Computed values

AlYO3 [P3m1] | DFT-PBE | Debye temperature ΘD from the average sound velocity 450.0 K
orthorhombic In3P2As [Imm2] | GFN1-xTB (tight binding) | Debye temperature ΘD from the average sound velocity 230.0 K